Simulation summary

Al2Sc (Fd-3m, cubic), self-supporting film (orientation (111), thickness 2.84 nm), 25 atomic planes, Al termination top and bottom, bulk-truncated d_12(Al–Sc) = 1.64 Å, 300 K, I ∥ [10-1] by PBEsol on rescaled r²SCAN geometries (remark: not checked against measurements) => width-normalised ballistic conductance for a chemical potential shift of -0.2 eV 17.6 G₀/nm, width-normalised ballistic conductance for a chemical potential shift of -0.1 eV 18.0 G₀/nm, width-normalised ballistic conductance for a chemical potential shift of +0.1 eV 13.5 G₀/nm, width-normalised ballistic conductance for a chemical potential shift of +0.2 eV 12.0 G₀/nm
TiSi2 (Fddd), free-standing 2.98 nm thick (001) film, with a the shortest axis and c the longest, 14 atomic layers, with 5.1 F atoms/nm² adsorbed in an ordered layer on the top face, 300 K, current along [100] by RPBE on rescaled r²SCAN geometries (remark: not checked against measurements) => width-normalized ballistic conductance 20.5 G₀/nm, Sharvin conductance per unit cross section G_Sh/A 0.526 ×10¹⁵ S/m², ballistic conductance per unit area normalised by its bulk value 0.795, conductivity normalised by its bulk value at the same constant τ 0.633, G_bal/G_bal,clean along the same crystal direction 0.964
TaN (Fm-3m), free-standing 1.09 nm thick (110) film, 7 atomic layers, 300 K, current along [1-10] by DFT-r2SCAN (remark: not checked against measurements; magnetic here, unlike the bulk, perhaps spuriously) => width-normalised ballistic conductance for a chemical potential shift of -0.2 eV 8.88 G₀/nm, width-normalised ballistic conductance for a chemical potential shift of -0.1 eV 8.78 G₀/nm, width-normalised ballistic conductance for a chemical potential shift of +0.1 eV 8.11 G₀/nm, width-normalised ballistic conductance for a chemical potential shift of +0.2 eV 7.60 G₀/nm
NbAs (I41md, tetragonal), self-supporting film (orientation (112), thickness 1.13 nm), 10 atomic layers thick, different top and bottom surfaces, ordered adsorption of N (3.2 atoms/nm²) on the Nb-terminated top only, conduction along [11-1] at 300 K by PBEsol + non-self-consistent spin-orbit coupling on rescaled r²SCAN geometries (remark: not checked against measurements; functionals differ widely on its moments) => width-normalized ballistic conductance 2.79 G₀/nm, Sharvin conductance per unit cross section G_Sh/A 0.193 ×10¹⁵ S/m², ballistic conductance per unit area normalised by its bulk value 6.73, conductivity normalised by its bulk value at the same constant τ 4.09
NiSi (Pnma), free-standing 0.67 nm thick (010) film, 4 atomic layers, with 3.5 Cl atoms/nm² adsorbed in an ordered layer on the top face, 300 K, current along [001] by DFT-r2SCAN (remark: not checked against measurements) => width-normalized ballistic conductance 2.95 G₀/nm, Sharvin conductance per unit cross section G_Sh/A 0.342 ×10¹⁵ S/m², ballistic conductance per unit area normalised by its bulk value 0.681, conductivity normalised by its bulk value at the same constant τ 0.344, G_bal/G_bal,clean along the same crystal direction 0.700
Mo2N (I41/amd, tetragonal), self-supporting film (orientation (001), thickness 1.19 nm), thickness 18 atomic layers, T = 300 K, transport along the more conducting of the in-plane <100> axes by RPBE on rescaled r²SCAN geometries (remark: not checked against measurements) => width-normalised ballistic conductance for a chemical potential shift of -0.2 eV 12.0 G₀/nm, width-normalised ballistic conductance for a chemical potential shift of -0.1 eV 11.5 G₀/nm, width-normalised ballistic conductance for a chemical potential shift of +0.1 eV 10.4 G₀/nm, width-normalised ballistic conductance for a chemical potential shift of +0.2 eV 11.2 G₀/nm
TaAs (I41md, tetragonal), self-supporting film (orientation (001), thickness 0.59 nm), 4 atomic layers thick, inequivalent surfaces, Ta-terminated top covered by an ordered fluorine overlayer at 8.4 atoms nm⁻², T = 300 K, current ∥ the less conductive in-plane ⟨100⟩ axis by PBEsol on rescaled r²SCAN geometries (remark: not checked against measurements) => width-normalized ballistic conductance 3.68 G₀/nm, Sharvin conductance per unit cross section G_Sh/A 0.489 ×10¹⁵ S/m², ballistic conductance per unit area normalised by its bulk value 12.1, conductivity normalised by its bulk value at the same constant τ 7.39, G_bal/G_bal,clean along the same crystal direction 1.06
TaP (I41md, tetragonal), self-supporting film (orientation (100), thickness 1.83 nm), 11-layer slab at 300 K, current in the [010] direction by DFT-r2SCAN (remark: not checked against measurements; magnetic here, unlike the bulk, perhaps spuriously; functionals differ widely on its moments; very sensitive to the Fermi level) => width-normalized ballistic conductance 3.92 G₀/nm, Sharvin conductance per unit cross section G_Sh/A 0.166 ×10¹⁵ S/m², ballistic conductance per unit area normalised by its bulk value 3.25, conductivity normalised by its bulk value at the same constant τ 2.03, relative contribution of the majority spin channel to the total ballistic conductance 50 %
CuAl2 (I4/mcm), free-standing 1.12 nm thick (101) film, 18 atomic layers, both faces Al-terminated and cut 0.34 Å above the next Cu layer, with 4.3 F atoms/nm² adsorbed in an ordered layer on the top face, 300 K, current along [010] by RPBE on rescaled r²SCAN geometries (remark: not checked against measurements) => width-normalised ballistic conductance for a chemical potential shift of -0.2 eV 9.27 G₀/nm, width-normalised ballistic conductance for a chemical potential shift of -0.1 eV 8.04 G₀/nm, width-normalised ballistic conductance for a chemical potential shift of +0.1 eV 7.48 G₀/nm, width-normalised ballistic conductance for a chemical potential shift of +0.2 eV 7.68 G₀/nm
Ti (P63/mmc, hexagonal), self-supporting film (orientation (10-11), thickness 1.11 nm), thickness 10 atomic layers, two Ti-terminated surfaces, each cut 0.37 Å above the underlying layer, T = 300 K, I ∥ [11-2-3] by DFT-r2SCAN (remark: not checked against measurements; magnetic here, unlike the bulk, perhaps spuriously; functionals differ widely on its moments) => width-normalized ballistic conductance 3.31 G₀/nm, Sharvin conductance per unit cross section G_Sh/A 0.230 ×10¹⁵ S/m², ballistic conductance per unit area normalised by its bulk value 0.344, conductivity normalised by its bulk value at the same constant τ 0.161, max(G_up, G_down)/G_total in the ballistic limit 50 %
Ta2Si (I4/mcm, tetragonal), self-supporting film (orientation (110), thickness 0.73 nm), 7 atomic planes, Ta termination top and bottom, bulk-truncated d_12(Ta–Si) = 0.75 Å, 300 K, I ∥ [1-1-1] by DFT-r2SCAN (remark: not checked against measurements) => width-normalized ballistic conductance 5.35 G₀/nm, Sharvin conductance per unit cross section G_Sh/A 0.570 ×10¹⁵ S/m², ballistic conductance per unit area normalised by its bulk value 1.25, conductivity normalised by its bulk value at the same constant τ 1.29
Au (Fm-3m, cubic), self-supporting film (orientation (111), thickness 5 nm), 21-layer slab at 300 K, current in the [10-1] direction by PBEsol + non-self-consistent spin-orbit coupling on rescaled r²SCAN geometries (remark: not checked against measurements) => width-normalised ballistic conductance for a chemical potential shift of -0.2 eV 56.6 G₀/nm, width-normalised ballistic conductance for a chemical potential shift of -0.1 eV 57.2 G₀/nm, width-normalised ballistic conductance for a chemical potential shift of +0.1 eV 58.3 G₀/nm, width-normalised ballistic conductance for a chemical potential shift of +0.2 eV 58.6 G₀/nm